DFT results

| Compound | Space group | System | Method | Result |
|---|---|---|---|---|
| Heusler Ag2GdIn | - | +6.75% shear strain between [110] and [001] | HSE | computed band gap 0.0 eV |
| Cl4I2Rb2Sn | I4/mmm, #139 | - | HSE | optical absorption threshold at 10 per micron 3.692 eV; reflectance (589 nm) 9.397 %; optical constant n at 589 nm 1.884; imaginary part of the refractive index at 589 nm 0.000; optical constant n at 193 nm 2.477; imaginary part of the refractive index at 193 nm 0.697 |